Simulation summary

When TcAlN2 [P-4m2] is calculated with DFT (r2SCAN), the mean atomic volume is 11 Å3/atom.